Simulation summary

RPBE//r2SCAN+rVV10 run on β-phase ZrF4(100), ligand transfer F* + In(CH3)3 → CH3* + InF(CH3)2, which hands CH3 to a top Zr atom (originally bonded to 6 F), cell area 1.54 nm² (remark: not checked against measurements) finished: energy of the most stable bound state found, relative to the separated reactants = -0.04 eV, ΔE_r from the lowest-energy bound state found to the separated products = 1.21 eV
r2SCAN+rVV10 run on fluorinated (10-10)-oriented wurtzite ZnO, fluorine areal density 11.9×10¹⁴ cm⁻², ligand transfer F* + SiCl(CH3)3 → Cl* + SiF(CH3)3, which hands Cl to a top Zn atom (originally bonded to 4 F and 1 O), cell area 1.34 nm² (remark: not checked against measurements; the surface is metastable, as it has a lower form) finished: energy of the most stable bound state found, relative to the separated reactants = -1.82 eV, ΔE_r from the lowest-energy bound state found to the separated products = 0.88 eV
HSE06-D3(BJ)//r2SCAN+rVV10 run on five-coordinate site of α-AlF3(01-12), ligand transfer F* + HBr → Br* + HF, which hands Br to a top Al atom (originally bonded to 5 F), cell area 1.92 nm² (remark: not checked against measurements) finished: energy of the most stable bound state found, relative to the separated reactants = -1.21 eV
RPBE//r2SCAN+rVV10 run on fivefold site of GaF3(01-12), ligand transfer F* + BBr3 → Br* + BFBr2, which hands Br to a top Ga atom (originally bonded to 5 F), cell area 2.01 nm² (remark: not checked against measurements) finished: energy of the most stable bound state found, relative to the separated reactants = -0.93 eV, ΔE_r from the lowest-energy bound state found to the separated products = 0.10 eV
RPBE//r2SCAN+rVV10 run on HfF4(-111) surface, ligand transfer F* + AlCl(CH3)2 → Cl* + AlF(CH3)2, which hands Cl to a top Hf atom (originally bonded to 6 F), cell area 1.78 nm² (remark: not checked against measurements) finished: energy of the most stable bound state found, relative to the separated reactants = -0.69 eV, ΔE_r from the lowest-energy bound state found to the separated products = 0.79 eV
HSE06-D3(BJ)//r2SCAN+rVV10 run on fluorinated (-111) surface of monoclinic HfO2 with 18.3 F atoms per nm², ligand transfer F* + TiCl4 → Cl* + TiFCl3, which hands Cl to a top Hf atom (originally bonded to 5 F and 3 O; already with 2 Cl in place of as many F; already 2.8 Å from its original site), cell area 1.31 nm² (remark: not checked against measurements; the starting surface has a lower form; the surface is metastable, as it has a lower form) finished: energy of the most stable bound state found, relative to the separated reactants = -1.64 eV, ΔE_r from the lowest-energy bound state found to the separated products = 1.82 eV